Fe2RuI8 (iron ruthenium iodide) (No. 12)
functional: r2SCAN+U+rVV10 shifted to the HSE06 gap
refractive index at 41° from [001] at a wavelength of 589 nm: 2.16
b-axis refractive index at 589 nm: 2.39
n(589 nm) at 41° from the a axis: 3.76

GdFeO3-type BiMnO3
functional: r2SCAN+U
effective electron mass in the b direction: 0.71 m₀
electron effective mass along the c axis: 5.2 m₀
electron mass parallel to the a-axis: 5.9 m₀

K3LaBi2O6 (potassium lanthanum bismuth oxide) (No. 164)
functional: DFT-r2SCAN
6s orbital population per Bi atom (occupied states): 1.5
centroid of the occupied Bi 6s PDOS (E_VBM = 0): -7.99 eV
6p orbital population per Bi atom (occupied states): 1.7
centroid of the occupied Bi 6p PDOS (E_VBM = 0): -2.40 eV
2p orbital population per O atom (occupied states): 5.0
centroid of the occupied O 2p PDOS (E_VBM = 0): -1.19 eV

CaSn3(P2O7)2 (No. 14)
functional: DFT-r2SCAN
enthalpy of formation: -2.23 eV/atom

Sr2GaAsSe5 (No. 36)
functional: r2SCAN+rVV10
average volume of strontium atoms by Bader partitioning: 19.1 Å3
average volume of gallium atoms by Bader partitioning: 14.2 Å3
average volume of arsenic atoms by Bader partitioning: 18.0 Å3
average volume of selenium atoms by Bader partitioning: 32.0 Å3

FeCrSe4 (iron chromium selenide) (No. 12)
functional: r2SCAN+rVV10
average volume of iron atoms by Bader partitioning: 10.2 Å3
average volume of chromium atoms by Bader partitioning: 10.1 Å3
average volume of selenium atoms by Bader partitioning: 25.0 Å3

K3AcAs2S8 (C2/c)
functional: r2SCAN+rVV10
⟨q_Bader⟩(K): 0.85 e
⟨q_Bader⟩(Ac): 2.10 e
⟨q_Bader⟩(As): 1.19 e
⟨q_Bader⟩(S): -0.88 e

K4GeO3(NH2)2 (No. 14)
functional: DFT-HSE06
calculated smallest direct band-gap energy Eg,dir: 4.03 eV
calculated E_gap with SO coupling: 4.03 eV